Formula & Symmetry & Case & Method & Remark & Result \\
\hline
C & Fd-3m & N on C's site next to Sn on C's site, charge 0, spin 1/2, about Cs symmetry, nucleus: C with 4 C at 1.53 to 1.54 Å, 3.72 Å from the atom with the most spin, mean of 2 alike & HSE06 & - & carbon-13 contact hyperfine coupling 13.2 MHz; dipolar part of the ¹³C hyperfine interaction, (A∥ − A_iso)/2 1.25 MHz; net unpaired spin inside the atomic Voronoi polyhedron 0.010 electrons; PAW-sphere s spin population of the atom 0.002 electrons; spin-up minus spin-down p occupation in the atom's PAW sphere 0.005 electrons \\
3C-SiC & F-43m & B on C's site next to interstitial H, 3C polytype, charge +1, spin 1/2, about C2v symmetry, nucleus: C with 4 Si at 1.88 to 1.89 Å, 6.16 Å from the atom with the most spin, mean of 2 alike & PBEsol on HSE06 geometries & probably depends on the cell's size & carbon-13 contact hyperfine coupling 1.66 MHz; dipolar part of the ¹³C hyperfine interaction, (A∥ − A_iso)/2 2.26 MHz; net unpaired spin inside the atomic Voronoi polyhedron 0.021 electrons \\